Simulation summary

Crystal; Space group; System; Theory; Remark; WF [eV]
Cr1 Ir1; Cmmm; (100) surface, 5.7 Å film; PBEsol; -; 4.7
NbNiSn; F-43m; (110) surface, 6.3 Å film; r2SCAN; -; 4.6
Au8Al; I4/mmm; (101) surface, 3.6 Å film; HSE06; doubtful; 5.1
SrZn2Al5; Immm; (010) surface, 7.3 Å film; r²SCAN+SOC; -; 3.9
Se4 V1 Zr1; P2/m; 2D slab, 1 layer; TM; -; 5.6
Ge2 Mn2 Yb1; I4/mmm; (100) surface, 3.9 Å film; HISS; doubtful; 4.1
Cr8Rh; I4/mmm; (101) surface, 10.8 Å film; PBEsol; -; 4.1
Zr6Ga2Al; -; (10-10) film, about 13 Å thick (on the ordered crystal's own axes), with Si for the outermost Ga; N12; -; 3.3
Au1 Bi6 Pd3 Sb2; R3̄; (0001) surface, 4.0 Å film; r2SCAN; doubtful: the cells may differ in a second way, such as a distortion that only some of them made, so their differences needn't come from the stated change; 3.9
Ag3 Pt2 Sc3; P6̄2m; (101̄0) surface, 12.5 Å film; HSEsol; -; 3.6
Li1 N2 U1; I4₁/amd; (001) surface, 5.5 Å film; PBEsol; -; 1.8
Au2 V3; I4/mmm; (110) surface, 6.5 Å film; HISS; -; 4.6
zircon-type thulium vanadate; -; (100) surface, 7.1 Å film; PBEsol; -; 6.7
Be2 Hf1; P6/mmm; (112̄0) surface, 11.3 Å film; LDA; -; 4.4
As2 Hf1 Mn4; P4₂/mnm; (100) surface, 10.4 Å film; r2SCAN; doubtful; 4.5
HfZr3N4; P4/mmm; (110) surface, 4.5 Å film; r2SCAN; -; 2.7